{"formula": "rock salt AlAs", "measured": "AlAs (phase not stated): density = 3760 kg/m³ (4 K)", "xc": "r²SCAN", "density [g/cm³]": 4.654, "mean distance to the nearest neighbour [Å]": 2.629, "lattice constant a [Å]": 5.259, "shortest distance from Al to another atom [Å]": 2.629}
{"formula": "Au2TiF6", "sg": "P-31m", "xc": "r²SCAN", "density [g/cm³]": 7.392, "mean distance to the nearest neighbour [Å]": 2.017, "lattice constant a [Å]": 4.953, "lattice constant c [Å]": 5.876, "mean distance from the Au site to its 6 nearest neighbours [Å]": 2.514}
{"formula": "Fr2LuInI6", "sg": "Fm-3m", "xc": "r²SCAN", "density [g/cm³]": 5.000, "mean distance to the nearest neighbour [Å]": 3.300, "lattice constant a [Å]": 12.58, "mean distance from the Lu site to its 6 nearest neighbours [Å]": 2.969}
{"formula": "nickel zirconium fluoride (NiZrF6)", "sg": "#148", "xc": "PBEsol", "density [g/cm³]": 3.545, "mean distance to the nearest neighbour [Å]": 1.984, "lattice constant a [Å]": 5.569, "lattice constant c [Å]": 13.81, "mean distance from the Ni site to its 6 nearest neighbours [Å]": 1.980}
{"formula": "CaCuAsN", "sg": "#129", "xc": "r²SCAN", "density [g/cm³]": 5.106, "mean distance to the nearest neighbour [Å]": 2.075, "lattice constant a [Å]": 3.786, "lattice constant c [Å]": 8.739, "mean distance from the Cu site to its 8 nearest neighbours [Å]": 2.527}
{"formula": "Sr2FeO2Cl2", "sg": "I4/mmm", "xc": "r²SCAN", "density [g/cm³]": 4.418, "mean distance to the nearest neighbour [Å]": 2.406, "lattice constant a [Å]": 4.046, "lattice constant c [Å]": 15.34, "mean distance from the Fe site to its 4 nearest neighbours [Å]": 2.023}
{"formula": "Zr5Ga intermetallic", "sg": "#123", "xc": "r²SCAN", "density [g/cm³]": 6.636, "mean distance to the nearest neighbour [Å]": 3.061, "lattice constant a [Å]": 3.234, "lattice constant c [Å]": 12.58, "mean distance from the Ga site to its 12 nearest neighbours [Å]": 3.030}
{"formula": "ordered Hf0.5Zr0.5TaSe4", "sg": "#12", "xc": "r2SCAN+D3(BJ)", "density [g/cm³]": 7.411, "mean distance to the nearest neighbour [Å]": 2.629, "lattice constant a [Å]": 25.61, "lattice constant b [Å]": 3.627, "lattice constant c [Å]": 6.284, "β of the conventional cell [°]": 104.1}
{"formula": "LaPt2Au", "sg": "P4/mmm", "xc": "r²SCAN", "density [g/cm³]": 15.43, "mean distance to the nearest neighbour [Å]": 3.003, "lattice constant a [Å]": 4.338, "lattice constant c [Å]": 4.153, "mean distance from the Pt site to its 12 nearest neighbours [Å]": 3.024}
{"formula": "calcium lanthanum iron carbide (CaLaFe2C2)", "sg": "#74", "xc": "r²SCAN", "density [g/cm³]": 5.276, "mean distance to the nearest neighbour [Å]": 2.247, "lattice constant a [Å]": 4.876, "lattice constant b [Å]": 4.880, "lattice constant c [Å]": 16.65, "mean distance from Ca to its 13 nearest neighbours [Å]": 3.111}
{"formula": "cesium sodium mercury antimonide (Cs2Na2HgSb2)", "sg": "#166", "xc": "HSE06", "density [g/cm³]": 3.918, "mean distance to the nearest neighbour [Å]": 3.178, "lattice constant a [Å]": 5.785, "lattice constant c [Å]": 33.15, "mean distance from the Sb site to its first shell of neighbours [Å]": 2.656}
{"formula": "Ga4Al2N3As3", "sg": "#115", "xc": "r²SCAN", "density [g/cm³]": 5.134, "mean distance to the nearest neighbour [Å]": 2.116, "lattice constant a [Å]": 3.581, "lattice constant c [Å]": 15.12, "mean distance from the N site to its 4 nearest neighbours [Å]": 2.041}
{"formula": "V4CrFe", "sg": "P4/mmm", "xc": "r²SCAN", "density [g/cm³]": 7.045, "mean distance to the nearest neighbour [Å]": 2.491, "lattice constant a [Å]": 2.888, "lattice constant c [Å]": 8.807, "mean distance from the Fe site to its 8 nearest neighbours [Å]": 2.489}
{"formula": "ordered ZnHf0.5Ti0.5O3", "sg": "#146", "xc": "HSE06", "density [g/cm³]": 6.930, "mean distance to the nearest neighbour [Å]": 1.957, "lattice constant a [Å]": 5.186, "lattice constant c [Å]": 13.99, "mean distance from the Hf site to its 6 nearest neighbours [Å]": 2.090}
{"formula": "ordered Hf1.5Ti0.5Sn", "sg": "#42", "xc": "PBEsol", "remark": "doubtful", "density [g/cm³]": 10.86}
{"formula": "K2NaSbS2Se2", "sg": "#42", "xc": "r²SCAN", "density [g/cm³]": 3.226, "mean distance to the nearest neighbour [Å]": 2.673, "lattice constant a [Å]": 11.19, "lattice constant b [Å]": 11.26, "lattice constant c [Å]": 7.272, "mean distance from Na to its 6 nearest neighbours [Å]": 3.154}
{"formula": "Ba2TlO3Br", "sg": "P4/nmm", "xc": "r²SCAN", "density [g/cm³]": 6.801, "mean distance to the nearest neighbour [Å]": 2.485, "lattice constant a [Å]": 4.375, "lattice constant c [Å]": 15.48, "mean distance from the Tl site to its 5 nearest neighbours [Å]": 2.212}
{"formula": "full-Heusler TiCo2Ge", "case": "+1% biaxial strain in the (110) plane", "xc": "r²SCAN", "density [g/cm³]": 7.995, "mean distance to the nearest neighbour [Å]": 2.509, "shortest distance from Ge to its first shell of neighbours [Å]": 2.509, "longest distance from Ge to its first shell of neighbours [Å]": 2.540, "strain normal to the (110) plane [%]": -0.689}
{"formula": "Na2YScSeS3", "sg": "Pm", "xc": "r²SCAN", "density [g/cm³]": 3.333, "mean distance to the nearest neighbour [Å]": 2.715, "lattice constant a [Å]": 6.777, "lattice constant b [Å]": 3.912, "lattice constant c [Å]": 7.056, "β of the conventional cell [°]": 109.0}
{"formula": "niobium selenide (NbSe)", "sg": "#194", "xc": "r²SCAN", "density [g/cm³]": 8.002, "mean distance to the nearest neighbour [Å]": 2.642, "lattice constant a [Å]": 3.433, "lattice constant c [Å]": 6.989, "mean distance from the Se site to its 6 nearest neighbours [Å]": 2.642}
{"formula": "TaW2Cr intermetallic", "sg": "#44", "xc": "r²SCAN", "density [g/cm³]": 16.29, "mean distance to the nearest neighbour [Å]": 2.669, "lattice constant a [Å]": 3.134, "lattice constant b [Å]": 4.449, "lattice constant c [Å]": 8.786, "mean distance from the Cr site to its 8 nearest neighbours [Å]": 2.693}
{"formula": "AlLa2Y", "sg": "P4mm", "xc": "r²SCAN", "density [g/cm³]": 5.249, "mean distance to the nearest neighbour [Å]": 3.291, "lattice constant a [Å]": 3.612, "lattice constant c [Å]": 9.549, "mean distance from the Al site to its 12 nearest neighbours [Å]": 3.342}
{"formula": "MoRh", "sg": "P21/m", "xc": "r²SCAN", "density [g/cm³]": 11.40, "mean distance to the nearest neighbour [Å]": 2.700, "lattice constant a [Å]": 2.733, "lattice constant b [Å]": 4.407, "lattice constant c [Å]": 4.810, "β of the conventional cell [°]": 90.01}
{"formula": "Ag4Cl3Br", "sg": "Pm-3m", "xc": "r²SCAN", "density [g/cm³]": 5.811, "mean distance to the nearest neighbour [Å]": 2.805, "lattice constant a [Å]": 5.609, "mean distance from Ag to its 6 nearest neighbours [Å]": 2.805}